DFT results

crystal & system & method & remark & trap level Et(0/-1) measured from EV of the WSe2 monolayer [eV] & trap level Et(-1/-2) measured from EV of the WSe2 monolayer [eV] \\
\hline
Se vacancy with added H near the interface of amorphous HfO2 on monolayer WSe2 & 1.6 Å inside the WSe2 monolayer, measured from interface 1 & HISS & one site in one model; the same calculation in HSE06 missed its lab check & 1.17 & 1.65 \\